When the (110) surface of Sr2Nb2O7 in C2/m (16.9 Å film) is calculated with PBEsol, the E_surf is 0.6 J m⁻².
When Re substituting for W in WAlO4 in Cmmm (1 in 4) is calculated with N12, the total spin magnetic moment of the cell is 0.998 μ_B.
When monoclinic MoWRe2S4Te4 in Cm, monoclinic is calculated with HSE12s, the calculated E_gap is 0.0 eV.
When V(P)⁰ (9-fold site) in hexagonal YRu6P4 in P-6m2, hexagonal (33-atom cell, μi = μi(pure element)) is calculated with MACE-MPA-0 (machine-learned potential), the formation enthalpy is 4.5 eV.